{"compound": "single gas-phase pair of neutral H and Se atoms", "system": "Φ = V/V_C, with V_C the bare-nucleus Coulomb repulsion, lowest electronic state found", "method": "scalar-relativistic r2SCAN", "remark": "not checked against measurements", "screening function φ(1.2 Å)": -0.00538}
{"compound": "an isolated pair of neutral Rb and Bi atoms", "system": "lowest electronic state found, the interaction energy over the bare nuclei's repulsion", "method": "scalar-relativistic r2SCAN", "remark": "not checked against measurements", "screening function φ(0.8 Å)": 0.0131, "screening function φ(0.9 Å)": 0.00917, "screening function φ(1 Å)": 0.00655}
{"compound": "an isolated pair of neutral N and S atoms", "system": "lowest electronic state found, the interaction energy over the bare nuclei's repulsion", "method": "scalar-relativistic r2SCAN", "remark": "not checked against measurements", "screening function φ(0.1 Å)": 0.525, "screening function φ(0.125 Å)": 0.461, "screening function φ(0.15 Å)": 0.410, "screening function φ(0.2 Å)": 0.330, "screening function φ(0.25 Å)": 0.266, "screening function φ(0.3 Å)": 0.213}
{"compound": "an isolated pair of neutral Zn and Ru atoms", "system": "lowest electronic state found, the interaction energy over the bare nuclei's repulsion", "method": "scalar-relativistic r2SCAN", "remark": "not checked against measurements", "screening function φ(1.3 Å)": 0.00234, "screening function φ(1.4 Å)": 0.00163, "screening function φ(1.5 Å)": 0.00109, "screening function φ(1.6 Å)": 0.000707, "screening function φ(1.8 Å)": 0.000252, "screening function φ(2 Å)": 4.4e-05}
{"compound": "single gas-phase pair of neutral Be and I atoms", "system": "Φ = V/V_C, with V_C the bare-nucleus Coulomb repulsion, lowest electronic state found", "method": "scalar-relativistic r2SCAN", "remark": "not checked against measurements; the basis may hold a barely bound electron too tightly", "screening function φ(0.3 Å)": 0.171}
{"compound": "an isolated pair of neutral Na and Ti atoms", "system": "lowest electronic state found, the interaction energy over the bare nuclei's repulsion", "method": "scalar-relativistic r2SCAN", "remark": "not checked against measurements; r2SCAN's free Ti atom has a configuration that isn't the lowest in CCSD(T)", "screening function φ(0.7 Å)": 0.0383, "screening function φ(0.8 Å)": 0.0289, "screening function φ(0.9 Å)": 0.0223, "screening function φ(1 Å)": 0.0169, "screening function φ(1.1 Å)": 0.0125, "screening function φ(1.2 Å)": 0.00904}
{"compound": "an isolated pair of neutral Xe and Lu atoms", "system": "lowest electronic state found, the interaction energy over the bare nuclei's repulsion", "method": "scalar-relativistic r2SCAN", "remark": "not checked against measurements", "screening function φ(0.4 Å)": 0.0602, "screening function φ(0.45 Å)": 0.0465, "screening function φ(0.5 Å)": 0.0367, "screening function φ(0.6 Å)": 0.0239, "screening function φ(0.7 Å)": 0.0159, "screening function φ(0.8 Å)": 0.0108}
{"compound": "single gas-phase pair of neutral O and V atoms", "system": "Φ = V/V_C, with V_C the bare-nucleus Coulomb repulsion, lowest electronic state found", "method": "scalar-relativistic r2SCAN", "remark": "not checked against measurements; r2SCAN's free V atom has a configuration that isn't the lowest in CCSD(T)", "screening function φ(0.7 Å)": 0.0311, "screening function φ(0.8 Å)": 0.0190, "screening function φ(0.9 Å)": 0.0114, "screening function φ(1 Å)": 0.00639, "screening function φ(1.1 Å)": 0.00278, "screening function φ(1.2 Å)": 0.000131}